First-principles data

Task: estimate the r2SCAN result for double perovskite Sr2CdWO6 (P21/c).
Answer: average Bader volume per Sr atom 16.3 Å^3, average Bader volume per Cd atom 13.7 Å^3, average Bader volume per W atom 8.5 Å^3 and average Bader volume per O atom 13.6 Å^3

Q: What does r²SCAN+rVV10 give for Ag2BeSnSe4 (I-42m)?
A: The average Bader volume per Ag atom is 22.9 Å^3, the average Bader volume per Be atom is 2.5 Å^3, the average Bader volume per Sn atom is 21.3 Å^3 and the average Bader volume per Se atom is 30.8 Å^3.

Q: What does r2SCAN give for V$_{2}$InC (No. 166)?
A: The average Bader volume per V atom is 10.1 Å^3, the average Bader volume per In atom is 22.1 Å^3 and the average Bader volume per C atom is 11.3 Å^3.

Task: estimate the r2SCAN result for SrAuAs2 (Cmcm).
Answer: average Bader volume per Sr atom 19.5 Å^3, average Bader volume per Au atom 24.4 Å^3 and average Bader volume per As atom 25.3 Å^3

Q: What does r2SCAN give for ZrBe$_{5}$ (No. 191)?
A: The average Bader volume per Zr atom is 14.4 Å^3 and the average Bader volume per Be atom is 9.6 Å^3.

Q: What does r2SCAN give for LaCu2SiP (I4mm)?
A: The average Bader volume per La atom is 20.2 Å^3, the average Bader volume per Cu atom is 13.5 Å^3, the average Bader volume per Si atom is 15.8 Å^3 and the average Bader volume per P atom is 20.5 Å^3.

Task: estimate the r²SCAN+rVV10 result for C$_{11}$H$_{11}$NO$_{6}$ (No. 2).
Answer: average Bader volume per C atom 8.2 Å^3, average Bader volume per H atom 4.5 Å^3, average Bader volume per O atom 17.1 Å^3 and average Bader volume per N atom 13.3 Å^3

Task: estimate the r2SCAN result for ZrRh$_{6}$In$_{5}$ (No. 65).
Answer: average Bader volume per Zr atom 12.6 Å^3, average Bader volume per Rh atom 18.4 Å^3 and average Bader volume per In atom 15.2 Å^3

Q: What does r2SCAN give for Mg$_{17}$Al$_{11}$Sn (No. 8)?
A: The average Bader volume per Mg atom is 8.5 Å^3, the average Bader volume per Al atom is 35.7 Å^3 and the average Bader volume per Sn atom is 43.8 Å^3.

Task: estimate the r2SCAN result for Ag$_{4}$Au$_{2}$Bi$_{3}$ (No. 12).
Answer: average Bader volume per Ag atom 19.3 Å^3, average Bader volume per Au atom 22.6 Å^3 and average Bader volume per Bi atom 26.4 Å^3

Q: What does r²SCAN+rVV10 give for Ge$_{2}$SbSe$_{3}$ (No. 11)?
A: The average Bader volume per Ge atom is 18.4 Å^3, the average Bader volume per Sb atom is 26.4 Å^3 and the average Bader volume per Se atom is 30.7 Å^3.

Task: estimate the r2SCAN result for Pd$_{8}$PTe$_{2}$ (No. 12).
Answer: average Bader volume per Pd atom 16.3 Å^3, average Bader volume per P atom 12.3 Å^3 and average Bader volume per Te atom 19.6 Å^3

Q: What does r2SCAN give for Pt$_{2}$AuSi$_{4}$ (No. 166)?
A: The average Bader volume per Pt atom is 22.5 Å^3, the average Bader volume per Au atom is 22.0 Å^3 and the average Bader volume per Si atom is 12.3 Å^3.

Task: estimate the r²SCAN+rVV10 result for Y$_{2}$ScTe (No. 38).
Answer: average Bader volume per Y atom 22.6 Å^3, average Bader volume per Sc atom 26.1 Å^3 and average Bader volume per Te atom 38.0 Å^3

Task: estimate the r2SCAN result for Fe$_{3}$Co$_{4}$Ge (No. 123).
Answer: average Bader volume per Fe atom 10.7 Å^3, average Bader volume per Co atom 11.6 Å^3 and average Bader volume per Ge atom 13.7 Å^3

Q: What does r2SCAN give for Ca$_{2}$Pd$_{3}$Sn$_{4}$ (No. 64)?
A: The average Bader volume per Ca atom is 14.5 Å^3, the average Bader volume per Pd atom is 22.5 Å^3 and the average Bader volume per Sn atom is 25.2 Å^3.

Task: estimate the r2SCAN result for YCu$_{2}$PuO$_{2}$S$_{2}$ (No. 99).
Answer: average Bader volume per Y atom 13.3 Å^3, average Bader volume per Cu atom 12.3 Å^3, average Bader volume per Pu atom 18.2 Å^3, average Bader volume per O atom 11.9 Å^3 and average Bader volume per S atom 21.9 Å^3

Task: estimate the r2SCAN result for CaInGaSn (No. 47).
Answer: average Bader volume per Ca atom 14.0 Å^3, average Bader volume per In atom 26.7 Å^3, average Bader volume per Ga atom 25.1 Å^3 and average Bader volume per Sn atom 31.0 Å^3

Q: What does r²SCAN+rVV10 give for (O$_{2}$)BiF$_{6}$ (No. 2)?
A: The average Bader volume per Bi atom is 11.6 Å^3, the average Bader volume per O atom is 10.6 Å^3 and the average Bader volume per F atom is 14.8 Å^3.

Q: What does r²SCAN+rVV10 give for In$_{2}$GeSe (No. 122)?
A: The average Bader volume per In atom is 25.4 Å^3, the average Bader volume per Ge atom is 30.4 Å^3 and the average Bader volume per Se atom is 35.4 Å^3.

Task: estimate the r2SCAN result for Y$_{3}$Co$_{2}$Cu (No. 123).
Answer: average Bader volume per Y atom 16.2 Å^3, average Bader volume per Co atom 23.6 Å^3 and average Bader volume per Cu atom 24.2 Å^3

Q: What does r2SCAN give for MgCo$_{5}$Zn$_{7}$ (No. 44)?
A: The average Bader volume per Mg atom is 6.2 Å^3, the average Bader volume per Co atom is 13.4 Å^3 and the average Bader volume per Zn atom is 14.4 Å^3.

Task: estimate the r2SCAN result for BaSrIn6 (Pmm2).
Answer: average Bader volume per Ba atom 29.5 Å^3, average Bader volume per Sr atom 22.6 Å^3 and average Bader volume per In atom 31.9 Å^3

Q: What does r²SCAN+rVV10 give for Sr$_{2}$NiCuSb$_{2}$ (No. 187)?
A: The average Bader volume per Sr atom is 19.7 Å^3, the average Bader volume per Ni atom is 20.8 Å^3, the average Bader volume per Cu atom is 20.0 Å^3 and the average Bader volume per Sb atom is 35.9 Å^3.